Calculated properties

We ran DFT-r2SCAN on 4H-SiC (P63mc) with Sn on 1.56% of the Si sites (7.6×10²⁰ cm⁻³) (periodic array of neutral dopants, site beside 4 C (hexagonal), at the undoped r2SCAN lattice, site symmetry 3m, no spin-orbit coupling) (remark: not checked against measurements; another form is close in energy, and other methods may prefer it) and found that its energy separation of filled and empty bands in the doped crystal at the calculated k-points is 2.586 eV.
We ran TASK on r2SCAN geometries on SiGe (F-43m) with C on 3.7% of the Ge sites (8.7×10²⁰ cm⁻³) (ordered alloy, periodic array of neutral dopants, at the undoped r2SCAN lattice, no spin-orbit coupling) (remark: not checked against measurements; other states lie between the host-like edges) and found that its energy separation of filled and empty bands in the doped crystal at the calculated k-points is 0.622 eV.
We ran TASK on r2SCAN geometries on carbon-doped germanium (Fd-3m) with a substitutional dopant concentration of 2.0×10²⁰ cm⁻³ (0.463 at.%) (periodic dopants in charge state q = 0, undoped lattice parameters from r2SCAN, w/o SOC, CB edge taken as E_c(L)) (remark: not checked against measurements; other states lie between the host-like edges) and found that its energy separation of filled and empty bands in the doped crystal at the calculated k-points is 0.531 eV.
When 2H-MoSe2 (P63/mmc) with V on 12.5% of the Mo sites (2.0×10²¹ cm⁻³) (bulk layered crystal, periodic array of neutral dopants, at the undoped r2SCAN+rVV10 lattice, no spin-orbit coupling) is calculated with HSE06 on r2SCAN+rVV10 geometries (remark: not checked against measurements; its carriers are neither clearly free nor bound), the energy separation of filled and empty bands in the doped crystal at the calculated k-points is 0.108 eV.
When In₂O₃:Tl (Ia-3, [Tl] = 9.5×10²⁰ cm⁻³, 3.12% of In sites) (neutral dopants periodically arranged on sites of symmetry 2 with 6-fold oxygen coordination, undoped lattice constants from r2SCAN, SOC omitted) is calculated with HSE06 on r2SCAN geometries (remark: not checked against measurements; another form is close in energy, and other methods may prefer it; other states lie between the host-like edges), the energy separation of filled and empty bands in the doped crystal at the calculated k-points is 2.442 eV.
When 4H-SiC (P63mc) at a substitutional Sn doping level of 3.8×10²⁰/cm³ (0.781% of Si lattice sites) (neutral dopant in a periodic supercell, hexagonal site with 4 C neighbors, undoped r2SCAN lattice parameters, 3m site symmetry, without SOC) is calculated with TASK on r2SCAN geometries (remark: not checked against measurements; another form is close in energy, and other methods may prefer it), the energy separation of filled and empty bands in the doped crystal at the calculated k-points is 2.945 eV.
We ran TASK on r2SCAN geometries on tin-doped germanium (Fd-3m) with a substitutional dopant concentration of 3.4×10²⁰ cm⁻³ (0.781 at.%) (periodic dopants in charge state q = 0, undoped lattice parameters from r2SCAN, w/o SOC, CB edge taken as E_c(L)) (remark: not checked against measurements; other states lie between the host-like edges) and found that its energy separation of filled and empty bands in the doped crystal at the calculated k-points is 0.699 eV.
When heavily N-doped 4H-SiC (P6_3mc) with 2.78% substitution on the Si sublattice (1.3×10²¹ cm⁻³) (charge-neutral periodic doping, quasicubic site bonded to 4 carbon atoms, cell fixed to the undoped r2SCAN lattice, dopant site symmetry m, no spin-orbit interaction) is calculated with HSE06 on r2SCAN geometries (remark: not checked against measurements; another form is close in energy, and other methods may prefer it), the energy separation of filled and empty bands in the doped crystal at the calculated k-points is 1.141 eV.
We ran DFT-r2SCAN on the P42/mnm phase of SnO₂ containing 1.7×10²¹ sulfur atoms per cm³ in place of 3.12% of its oxygen atoms (periodic array of neutral dopants, at the undoped r2SCAN lattice, site symmetry m, no spin-orbit coupling) (remark: not checked against measurements; another form is close in energy, and other methods may prefer it) and found that its energy separation of filled and empty bands in the doped crystal at the calculated k-points is 1.567 eV.